Computed values

crystal  symmetry  case  functional  remark  result
wurtzite AlN  P63mc  vacancy of Al next to interstitial H, charge 0, spin 1, about Cs symmetry, nucleus: Al with 4 N at 1.87 to 1.89 Å, 1.87 Å from the atom with the most spin, mean of 2 alike, the lower in isotropic coupling's size of 2 such  HSE06 hybrid DFT  -  ²⁷Al quadrupolar coupling constant 2.61 MHz; EFG asymmetry (Vxx − Vyy)/Vzz 0.86; N↑ − N↓ in the atom's Voronoi cell -0.002 electrons; s-projected spin magnetization within the atom's PAW sphere -0.003 electrons; integrated p spin density inside the atomic PAW sphere -0.005 electrons; integrated d spin density inside the atomic PAW sphere 0.004 electrons
sapphire (alumina)  -  C atom occupying an Al lattice site adjacent to a missing Al atom, charge +1, spin 3/2, about C1 symmetry, nucleus: Al with 6 O at 1.89 to 1.95 Å, part of the defect, 3.71 Å from the atom with the most spin  DD-PBE0 on HSE06 geometries  a state with opposed spins is lower; the ground state is unsure  ²⁷Al quadrupolar coupling constant 3.74 MHz; N↑ − N↓ in the atom's Voronoi cell 0.000 electrons
anatase (titanium dioxide)  -  Al atom occupying a Ti lattice site, charge +1, spin 1, about Cs symmetry, nucleus: Al with 6 O at 1.87 to 2.06 Å, part of the defect, 1.98 Å from the atom with the most spin  PBEsol on HSE06 geometries  a lower, rearranged state exists; the sign means little, as η is near 1  ²⁷Al quadrupolar coupling constant 3.44 MHz